Computed values

crystal; symmetry; functional; remark; lattice thermal conductivity along a at 300 K by the Boltzmann equation in r2SCAN [W/(m K)]; lattice thermal conductivity along b at 300 K by the Boltzmann equation in r2SCAN [W/(m K)]; lattice thermal conductivity along c at 300 K by the Boltzmann equation in r2SCAN [W/(m K)]; mean lattice thermal conductivity with one isotope of each element at 300 K by the Boltzmann equation in r2SCAN [W/(m K)]; lattice thermal conductivity in its best direction at 300 K by the Boltzmann equation in r2SCAN [W/(m K)]
NbRhGe; P-62m; r²SCAN+rVV10; "without scattering by electrons; metallic, and in good metals electrons carry most of the heat; the lattice part leaves out scattering by electrons, so may be too high"; 4.10; 4.10; 5.81; 4.70; 5.81